At the r²SCAN level, Eu3Ge5 [Cmcm, orthorhombic] shows a volume of 23.3 Å³/atom.
According to r²SCAN, Nb5B2Sb [I4/mcm, tetragonal] has a quadrupole coupling size (Sb) of 111 MHz and a highest NQR line (Sb) of 33.2 MHz.
According to r2SCAN+rVV10, KLa5Te8 [I-4] has a mean Bader basin volume (K) of 19.2 Å³, a mean Bader basin volume (La) of 23.3 Å³ and a mean Bader basin volume (Te) of 40.6 Å³.
According to r²SCAN, BaMg11Au [C2/m] has a resistivity times mean free path along worst axis of 20.7 ×10⁻¹⁶ Ω m².